Task: estimate the LAK ΔSCF on r2SCAN geometries result for an O atom (of a hydroxyl; neighbours Ga at 1.88 Å (which has 4 O), Zn at 2.09 Å (4 O), Zn at 2.12 Å (5 O); H at 0.976 Å; 0.98 Å from the defect) at interstitial H (charge +1; as a hydroxyl; nearest metals Ga at 2.3 Å, Zn at 2.6 Å, Zn at 2.7 Å, Ga at 2.9 Å and In at 3.1 Å) in low-density amorphous InGaZnO₄ (5.53 g/cm³) (remark: a learned potential made the glass; without the cell's charged background, about 0.2 eV higher per unit of positive charge).
Answer: core-electron binding energy shift ΔCEBE of O 1s from the O mean in the defect-free film 2.68 eV

Q: What does r2SCAN ΔSCF give for an O atom (neighbours Zn at 1.91 Å (which has 4 O), Ga at 2.00 Å (5 O), Zn at 2.06 Å (5 O), In at 2.18 Å (5 O); 2.69 Å from the defect) at interstitial H (charge -1; as H on metal; nearest metals In at 1.9 Å, In at 1.9 Å, Zn at 3.0 Å, Ga at 3.3 Å and In at 3.4 Å) in amorphous In-Ga-Zn oxide (In:Ga:Zn = 2:2:1) (remark: not checked against measurements; a learned potential made the glass; usually not the lowest form at this charge; without the cell's charged background, about 0.2 eV higher per unit of positive charge)?
A: The core-electron binding energy shift ΔCEBE of O 1s from the O mean in the defect-free film is -0.26 eV.

Q: What does HSE06 ΔSCF on r2SCAN geometries give for a Si substitutional on Zr (Si_{Zr}) in monoclinic zirconium oxide (charge 0, atom: O with 1 Si at 1.64 Å and 2 Zr at 2.18 to 2.23 Å, 1.6 Å from the defect) (remark: such values missed their lab check)?
A: The oxygen 1s core-electron binding energy minus its value at the same site in the defect-free lattice is 1.07 eV and the ΔE_B(O 1s) relative to the perfect-crystal O site average is 0.82 eV.

Q: What does r2SCAN ΔSCF give for an O atom (neighbours In at 2.12 Å (which has 6 O), In at 2.14 Å (6 O), In at 2.20 Å (5 O), In at 2.25 Å (6 O); 2.53 Å from the defect) at interstitial H (charge -1; as H on metal; nearest metals In at 1.9 Å, In at 1.9 Å, In at 2.5 Å, In at 2.8 Å and Zn at 3.3 Å) in a-InGaZnO (In:Ga:Zn = 5:1:3) (remark: not checked against measurements; a learned potential made the glass; usually not the lowest form at this charge; without the cell's charged background, about 0.2 eV higher per unit of positive charge)?
A: The core-electron binding energy shift ΔCEBE of O 1s from the O mean in the defect-free film is -0.71 eV.

Q: What does LAK ΔSCF on r2SCAN geometries give for an O atom (neighbours In at 2.16 Å (which has 5 O), In at 2.16 Å (6 O), In at 2.19 Å (5 O), In at 2.29 Å (5 O)) in a-InGaZnO (In:Ga:Zn = 10:1:1) (pristine, quenched model 3) (remark: not checked against measurements; a learned potential made the glass)?
A: The core-electron binding energy shift ΔCEBE of O 1s from the O mean in the defect-free film is -0.04 eV.

Q: What does PBEsol ΔSCF on r2SCAN geometries give for the N-Ge pair (N_{O}–Ge_{Ga}) in monoclinic gallia (charge 0, on the Ga site with 4 O at 1.84 to 1.87 Å and the O site with 4 Ga at 1.87 to 2.07 Å, atom: O with 1 Ge at 1.80 Å and 2 Ga at 1.88 to 1.99 Å, 1.8 Å from the defect) (remark: such values missed their lab check)?
A: The oxygen 1s core-electron binding energy minus its value at the same site in the defect-free lattice is 0.49 eV and the ΔE_B(O 1s) relative to the perfect-crystal O site average is 0.60 eV.

Q: What does r2SCAN ΔSCF give for an O atom (of a hydroxyl; neighbours In at 2.14 Å (which has 5 O), In at 2.25 Å (6 O); H at 0.989 Å; 0.99 Å from the defect) at interstitial H (charge +1; as a hydroxyl; nearest metals In at 2.7 Å, In at 2.7 Å, In at 2.8 Å, In at 3.1 Å and In at 3.3 Å) in amorphous-phase In₂O₃ (remark: a learned potential made the glass; includes a lasting rearrangement of the glass; without the cell's charged background, about 0.2 eV higher per unit of positive charge)?
A: The core-electron binding energy shift ΔCEBE of O 1s from the O mean in the defect-free film is 1.22 eV.

Task: estimate the LAK ΔSCF on r2SCAN geometries result for an O atom (of a hydroxyl; neighbours Ga at 1.88 Å (which has 4 O), Zn at 1.99 Å (4 O); H at 0.989 Å; 0.99 Å from the defect) at interstitial H (charge +1; as a hydroxyl; nearest metals Ga at 2.4 Å, Zn at 2.4 Å, Zn at 2.4 Å, Zn at 2.7 Å and Zn at 2.9 Å) in amorphous GaZnO_x (Ga/Zn = 1/2) (remark: a learned potential made the glass; includes a lasting rearrangement of the glass; without the cell's charged background, about 0.2 eV higher per unit of positive charge).
Answer: core-electron binding energy shift ΔCEBE of O 1s from the O mean in the defect-free film 1.24 eV

Task: estimate the r2SCAN ΔSCF result for a hydroxyl's O at interstitial H (charge +1) in a-InGaZnO (In:Ga:Zn = 2:1:3) (remark: a learned potential made the glass; without the cell's charged background, about 0.2 eV higher per unit of positive charge; some sites include a lasting rearrangement of the glass).
Answer: ΔE_B(O 1s) relative to the O average in the defect-free film (mean of 8 sites) 1.35 eV, O 1s core-level binding energy shift relative to the O average in the defect-free film (minimum over 8 sites) 0.87 eV and highest of 8 site-resolved oxygen 1s binding-energy shifts, with the oxygen mean in the defect-free film taken as zero 2.23 eV

Task: estimate the HSE06 ΔSCF on r2SCAN+rVV10 geometries result for an O atom (in C3H7AlO; bonded to C and Al; accepting an H bond from O) of the adsorbed product of the step O-AlMe(OiPr)* + H → O-Al(OiPr)* + CH4 (earlier: AlMe2(OiPr) monomer binds at O-H and loses Me as CH4) on (101) face of alpha-cristobalite SiO₂ carrying 4.9 hydroxyls per square nanometre as single silanols (adsorption density 0.61 nm⁻²) (remark: not checked against measurements; the product may have lower forms).
Answer: O 1s BE shift (ref. O bound to C and Al in DMAI vapor) -0.02 eV

Task: estimate the r2SCAN ΔSCF result for an O atom (neighbours Ga at 1.93 Å (which has 4 O), In at 2.16 Å (6 O), In at 2.18 Å (5 O), In at 2.41 Å (6 O)) in a-InGaZnO (In:Ga:Zn = 2:3:1) (pristine, quenched model 2) (remark: not checked against measurements; a learned potential made the glass).
Answer: core-electron binding energy shift ΔCEBE of O 1s from the O mean in the defect-free film 0.09 eV

Task: estimate the r2SCAN ΔSCF result for a Se substitutional on O (Se_{O}) in α-aluminium oxide (charge 0, atom: O with 4 Al at 1.82 to 2.13 Å, 2.7 Å from the defect) (remark: such values missed their lab check).
Answer: O 1s core-level shift relative to the perfect crystal -0.46 eV, initial-state contribution to the O 1s core-level shift relative to the perfect crystal -0.27 eV and final-state relaxation contribution to the O 1s BE shift from the perfect-lattice value -0.19 eV

Task: estimate the r2SCAN ΔSCF on HSE06 geometries result for an O atom (bonded to 3 Si at 1.76 to 1.86 Å; 2.6 Å from the defect's centre; 1.6 Å into the Si from the interface) at interstitial H (charge +1; 0.5 Å into the amorphous SiO2 from the interface) in a stack of SiO2 on Si(001) under 1.5% biaxial compression (remark: atoms' shifts narrowly missed their lab check; one small model of the interface; includes a wider rearrangement of the stack; a final state kept from drawing electrons into an empty level).
Answer: ΔBE (O 1s, same atom, with defect minus without) 2.20 eV

Task: estimate the r2SCAN ΔSCF result for an O atom (neighbours Zn at 2.01 Å (which has 4 O), In at 2.11 Å (5 O), In at 2.11 Å (6 O); 2.48 Å from the defect) at an O vacancy holding one H (charge -1; as H on metal; the missing O was bonded to 3 In and 1 Zn; nearest metals Zn at 1.8 Å, In at 1.8 Å, In at 2.2 Å, Zn at 2.9 Å and In at 3.2 Å) in amorphous InZnO_x (In/Zn = 2/1) (remark: not checked against measurements; a learned potential made the glass; it may ionize in a larger cell; metals trap two of the electrons, and in HSE06 such forms are almost never as stable as charge +1; without the cell's charged background, about 0.2 eV higher per unit of positive charge).
Answer: core-electron binding energy shift ΔCEBE of O 1s from the O mean in the defect-free film -0.81 eV

Task: estimate the HSE06 ΔSCF on r2SCAN geometries result for an O atom (neighbours Ga at 1.84 Å (which has 4 O), Zn at 2.11 Å (4 O), Zn at 2.17 Å (4 O), In at 2.19 Å (5 O)) in a-InGaZnO (In:Ga:Zn = 1:3:6) (pristine, quenched model 1) (remark: not checked against measurements; a learned potential made the glass).
Answer: core-electron binding energy shift ΔCEBE of O 1s from the O mean in the defect-free film -0.02 eV

Task: estimate the r2SCAN ΔSCF result for a Si substitutional on Y (Si_{Y}) in cubic yttrium(III) oxide (charge +1, on the Y site with 6 O at 2.25 to 2.33 Å, atom: O with 3 Y at 2.14 to 2.16 Å, 3.0 Å from the defect) (remark: such values missed their lab check).
Answer: O 1s core-level shift relative to the perfect crystal -0.33 eV, initial-state contribution to the O 1s core-level shift relative to the perfect crystal -0.31 eV and final-state relaxation contribution to the O 1s BE shift from the perfect-lattice value -0.02 eV

Q: What does r2SCAN ΔSCF give for an O atom (of a hydroxyl; neighbours In at 2.07 Å (which has 4 O), In at 2.18 Å (5 O); H at 0.981 Å; 0.98 Å from the defect) at interstitial H (charge +1; as a hydroxyl; nearest metals In at 2.6 Å, In at 2.7 Å, Ga at 2.8 Å, In at 2.8 Å and Ga at 2.9 Å) in amorphous InGaO_x (In/Ga = 1/1) (remark: a learned potential made the glass; without the cell's charged background, about 0.2 eV higher per unit of positive charge)?
A: The core-electron binding energy shift ΔCEBE of O 1s from the O mean in the defect-free film is 1.30 eV.

Q: What does HSE06 ΔSCF on r2SCAN geometries give for interstitial O next to interstitial O in 4H-SiC (space group P63mc) (4H polytype, charge 0, on the C site with 4 Si at 1.88 to 1.90 Å, atom: O with 1 C at 1.40 Å and 1 Si at 1.74 Å, part of the defect) (remark: such values missed their lab check)?
A: The O 1s XPS chemical shift vs. O on the C site (q = +2) is -2.61 eV.

Task: estimate the r2SCAN ΔSCF on HSE06 geometries result for an O atom (bonded to 2 Al at 1.83 to 1.98 Å and 2 Hf at 2.12 to 2.25 Å; at the interface) in a stack of orthorhombic HfO2(100) on amorphous Al2O3 (remark: atoms' shifts narrowly missed their lab check; one small model of the interface).
Answer: O 1s core-level shift (CLS) from the average BE inside the orthorhombic HfO₂ layer 0.91 eV

Q: What does RPBE ΔSCF on r2SCAN+rVV10 geometries give for an O atom (in CO; bonded to C) of the adsorbed product of the step Ru(dmbd)(CO)3 → Ru(dmbd)(CO)2* + CO* (dmbd = 2,3-dimethylbutadiene) on pristine Rh(111) (adsorption density 1.01 nm⁻²) (remark: not checked against measurements; the product may have lower forms)?
A: The E_B(O 1s) + φ(adsorbate-free surface) − E_B(O 1s of gaseous Ru(dmbd)(CO)₃, site bonded to C) is -3.61 eV.

Task: estimate the PBEsol ΔSCF on HSE06 geometries result for an O atom (bonded to 2 Si at 1.62 to 1.69 Å with an angle of 126°; 3.2 Å from the defect's centre; 0.9 Å into the amorphous SiO2 from the interface) at a Si dangling bond (backed by two Si and one Ge) (charge -1; 0.6 Å into the Si0.75Ge0.25 from the interface) in a stack of SiO₂/Si₀.₇₅Ge₀.₂₅(110) strained to Si (remark: atoms' shifts narrowly missed their lab check; one small model of the interface).
Answer: O 1s binding energy shift relative to the average inside the defect-free amorphous SiO₂ -1.54 eV, oxygen 1s chemical shift excluding final-state screening, referred to the average photoemission line inside the amorphous SiO₂ film without the defect -0.44 eV and ΔBE(O 1s), final-state component, w.r.t. avg. BE inside defect-free a-SiO₂ -1.10 eV

Q: What does PBEsol ΔSCF on HSE06 geometries give for an O atom (bonded to 2 Si at 1.61 to 1.65 Å with an angle of 138°; 3.4 Å from the defect's centre; 0.8 Å into the amorphous SiO2 from the Si/SiO2 interface at the channel's lower face) at a Si dangling bond (backed by three Si) (charge 0; spin moment 1 μB; 0.7 Å into the Si from the Si/SiO2 interface at the channel's lower face) in a stack of film of Al₂O₃ on SiO₂-covered Si(001) (remark: atoms' shifts narrowly missed their lab check; one small model of the interface; the mean of any spin-split line)?
A: The ΔBE (O 1s, same atom, with defect minus without) is -0.04 eV.

Q: What does HSE06 ΔSCF on r2SCAN+rVV10 geometries give for an O atom (bonded to C, and to Hf of the surface; accepting an H bond from O) of intact adsorbed acetylacetone (enol) on hydroxylated monoclinic HfO₂ (1̄11) facet with 2.3 terminal OH and 2.3 μ-OH groups per nm² (adsorption density 0.76 nm⁻²) (remark: not checked against measurements; at best metastable, as a reacted form is lower; a bond of the surface opens)?
A: The O 1s BE shift (ref. C-bonded O in Hacac gas) is -1.11 eV.

Q: What does HSE06 ΔSCF give for an O atom (bonded to 1 H at 0.99 Å, 1 Ga at 2.08 Å, 1 In at 2.27 Å and 1 Hf at 2.33 Å; bonded to the added H; 2.0 Å into the amorphous In3GaZn2O8 from the interface) at N on O's site with added H (charge +3; spin moment 1 μB; 1.8 Å into the amorphous In3GaZn2O8 from the interface) in a stack of amorphous HfO₂ on an amorphous In₃GaZn₂O₈ substrate (remark: atoms' shifts narrowly missed their lab check; one small model of the interface; the mean of any spin-split line; includes a wider rearrangement of the stack; atoms move off their sites; a lower structure may be missing)?
A: The ΔBE (O 1s, same atom, with defect minus without) is 2.29 eV.

Q: What does PBEsol ΔSCF on r2SCAN+rVV10 geometries give for an O atom (bonded to H and C, and to Ru of the surface; donating an H bond to O) of intact adsorbed tBuOH on (2×2)-O/Ru(0001) (0.25 ML, hcp hollow) (adsorption density 0.99 nm⁻²) (remark: not checked against measurements)?
A: The core-level O 1s binding-energy shift (relative to O bonded to H and C in gaseous tBuOH, after adding the adsorbate-free surface's work function) is -0.48 eV.

Task: estimate the r2SCAN ΔSCF on r2SCAN+rVV10 geometries result for an O atom (bonded to C, and to Ti of the surface; accepting an H bond from O) of intact adsorbed acetylacetone (enol) on clean TiN(100) (adsorption density 0.86 nm⁻²) (remark: not checked against measurements).
Answer: core-level O 1s binding-energy shift (relative to O bonded to C in gaseous Hacac, after adding the adsorbate-free surface's work function) -3.11 eV, initial-state part of the O 1s shift (relative to O bonded to C in gaseous Hacac, after adding the adsorbate-free surface's work function) -0.67 eV and final-state (screening) part of the O 1s shift (relative to O bonded to C in gaseous Hacac, after adding the adsorbate-free surface's work function) -2.44 eV

Task: estimate the r2SCAN ΔSCF result for an O atom (bonded to 3 Ti at 2.09 to 2.40 Å and 2 Zr at 2.21 to 2.28 Å; 1.4 Å outside the electrode's outer plane that the polarization points away from) in a stack of orthorhombic Hf₀.₅Zr₀.₅O₂ capacitor with TiN(111) electrodes and an excess of 5.6 oxygen atoms per nm² (remark: atoms' shifts narrowly missed their lab check; one small model of the interface; the oxide has a head-to-head domain wall; the shift's zero is unsure by a few tenths of an eV).
Answer: O 1s core-level shift relative to the mean binding energy in orthorhombic Hf₀.₅Zr₀.₅O₂ 3 to 5.5 Å from the metal -0.46 eV

Q: What does HSE06 ΔSCF give for an O atom (bonded to 2 Al at 1.69 to 1.73 Å with an angle of 153°; 5.3 Å into the amorphous Al2O3 from the interface) in a stack of amorphous ZrO2 on amorphous Al2O3 (remark: atoms' shifts narrowly missed their lab check; one small model of the interface; includes this model's interface dipole)?
A: The O 1s chemical shift from the average binding energy in the bulk-like region of the amorphous ZrO₂ is -0.17 eV.

Q: What does HSE06 ΔSCF on r2SCAN geometries give for an O atom (neighbours Ga at 1.89 Å (which has 4 O), Ga at 1.91 Å (5 O), Zn at 2.14 Å (4 O), In at 2.29 Å (6 O)) in a-InGaZnO (In:Ga:Zn = 1:2:1) (pristine, quenched model 3) (remark: not checked against measurements; a learned potential made the glass)?
A: The core-electron binding energy shift ΔCEBE of O 1s from the O mean in the defect-free film is 0.63 eV.

Task: estimate the r2SCAN ΔSCF result for an O atom (neighbours Zn at 2.03 Å (which has 5 O), In at 2.09 Å (3 O), In at 2.11 Å (5 O), Zn at 2.14 Å (4 O); 2.93 Å from the defect) at an O vacancy (charge 0; the missing O was bonded to 3 In and 1 Zn; nearest metals In at 1.2 Å, Zn at 2.1 Å, In at 2.3 Å, In at 3.1 Å and In at 3.2 Å) in amorphous InZnO_x (In/Zn = 1/2) (remark: not checked against measurements; a learned potential made the glass; the structure isn't a minimum in HSE06).
Answer: core-electron binding energy shift ΔCEBE of O 1s from the O mean in the defect-free film -0.36 eV

Task: estimate the PBEsol ΔSCF on HSE06 geometries result for an O atom (bonded to 1 H at 0.96 Å and 2 Hf at 2.09 to 2.11 Å; bonded to the added H; 0.3 Å into the monoclinic HfO2 from the interface) at interstitial H (charge +1; 0.4 Å into the amorphous SiO2 from the interface) in a stack of monoclinic HfO2(001) on amorphous SiO2 (remark: atoms' shifts narrowly missed their lab check; one small model of the interface).
Answer: ΔBE (O 1s, same atom, with defect minus without) 2.63 eV, initial-state O 1s binding energy shift relative to the same atom in the defect-free structure 1.77 eV and core-hole screening contribution to the O 1s shift with respect to the same atom in the absence of the defect 0.86 eV

Task: estimate the r2SCAN ΔSCF on HSE06 geometries result for an O atom (bonded to 2 Si at 1.63 to 1.64 Å with an angle of 115°; 5.7 Å into the amorphous SiO2 from the interface at the C face (000-1) of 4H-SiC) in a stack of nitrided SiO₂ on the (0001) and (000-1) faces of 4H-SiC (remark: atoms' shifts narrowly missed their lab check; one small model of the interface).
Answer: O 1s chemical shift from the average binding energy in the bulk-like region of the amorphous SiO₂ -0.05 eV